Calculated properties

According to r²SCAN, C11b MoGe2 has a Drude plasma frequency of 2.2 eV, a Fermi-surface rms of the electron group velocity of 0.52 ×10⁶ m/s, a ħω_ln of 22 meV, a coupling-weighted RMS phonon energy of 25 meV, a λ⟨(ħω)²⟩ of 66 meV² and a λ-weighted median phonon energy of 24 meV.